According to LDA, the FeCo₆Ga₅(010) surface [Cmmm, #65] (thickness t = 6.0 Å) has a magnetic moment per atom of 0.5 Bohr magnetons per atom.

At the r²SCAN+rVV10+SOC level, W_Nb in NbB₃ [C2/c, #15] (x_W = 8.33%) shows a mean density of states in a window of roughly ±0.4 eV centred on E_F of 0.237 states/eV per atom.